First-principles data

r²SCAN+U gives Cr₂P₄O₁₃ (P2₁/c, monoclinic) (at a temperature of 300 K) a cubic anharmonic force as a percentage of the harmonic force at classical thermal displacements of 13, a percentage contribution of four-phonon processes to the scattering of heat-carrying phonons of 27 and a coherences' conductivity κC as a percentage of total lattice thermal conductivity of 24.

r2SCAN predicts that Ta₄Ti₂Ba₇O₂₁ (R3̄m, rhombohedral) (at a temperature of 300 K) has a cubic anharmonic force as a percentage of the harmonic force at classical thermal displacements of 16, a percentage contribution of four-phonon processes to the scattering of heat-carrying phonons of 8 and a coherences' conductivity κC as a percentage of total lattice thermal conductivity of 16.

r²SCAN+rVV10 gives K₃AsS₃ (P2₁3, cubic) (at a temperature of 300 K) a cubic anharmonic force as a percentage of the harmonic force at classical thermal displacements of 25, a percentage contribution of four-phonon processes to the scattering of heat-carrying phonons of 17 and a coherences' conductivity κC as a percentage of total lattice thermal conductivity of 40.

r²SCAN+rVV10 gives SnGd₂I₂ (P3̄m1, trigonal) (at a temperature of 300 K) a cubic anharmonic force as a percentage of the harmonic force at classical thermal displacements of 21, a percentage contribution of four-phonon processes to the scattering of heat-carrying phonons of 11 and a coherences' conductivity κC as a percentage of total lattice thermal conductivity of 1.

r2SCAN predicts that stannite ZnCu₂SiS₄ (I4̄2m, tetragonal) (at a temperature of 600 K) has a cubic anharmonic force as a percentage of the harmonic force at classical thermal displacements of 28, a percentage contribution of four-phonon processes to the scattering of heat-carrying phonons of 23 and a coherences' conductivity κC as a percentage of total lattice thermal conductivity of 6.

r²SCAN+U predicts that CrMn₅O₈ (C2/m, monoclinic) (at a temperature of 600 K) has a cubic anharmonic force as a percentage of the harmonic force at classical thermal displacements of 23, a percentage contribution of four-phonon processes to the scattering of heat-carrying phonons of 7 and a coherences' conductivity κC as a percentage of total lattice thermal conductivity of 11.

r2SCAN predicts that Al₈BeMg₃O₁₆ (P6₃mc, hexagonal) (at a temperature of 600 K) has a cubic anharmonic force as a percentage of the harmonic force at classical thermal displacements of 16, a percentage contribution of four-phonon processes to the scattering of heat-carrying phonons of 4 and a coherences' conductivity κC as a percentage of total lattice thermal conductivity of 14.

r2SCAN predicts that VSbO₄ (P2₁/c, monoclinic) (at a temperature of 600 K) has a cubic anharmonic force as a percentage of the harmonic force at classical thermal displacements of 19, a percentage contribution of four-phonon processes to the scattering of heat-carrying phonons of 5 and a coherences' conductivity κC as a percentage of total lattice thermal conductivity of 4.